{"formula": "clean copper (100) surface", "case": "ordered monolayer of the thiol C18H38S (R-SH → RS* + ½ H2, R = octadecyl), 3.94 molecules per nm², 1 per cell", "xc": "BEEF-vdW on rev-vdW-DF2 geometries", "remark": "not checked against measurements; without the metal adatoms that real thiolates bind", "reaction energy per molecule (from the uncoated surface and the gas, negative if favourable) [eV]": -2.13}